DFT results

Compound & Space group & System & Theory & Remark & Result \\
\hline
tungsten & Im-3m & foreign Mn atom on the (110) crystal face, (5 4 -1) vicinal slab, no reconstruction, steps ∥ [1-11], terraces 11.6 Å across, 1 Mn/8.2 Å of step, Mn-for-W substitution in the surface layer at mid-terrace & GGA-PBEsol & - & atomic magnetic moment of manganese 2.3 Bohr magnetons \\
copper dialuminide & I4/mcm & interstitial C paired with Mn substituting for Cu, θ-phase, 96 lattice sites per supercell, pair distance 2.15 Å, sharing 2 host neighbours, C sitting next to 4 Al atoms & r²SCAN & the functionals find different magnetic states & atomic magnetic moment of manganese 2.78 Bohr magnetons; atomic magnetic moment of carbon 0.01 Bohr magnetons \\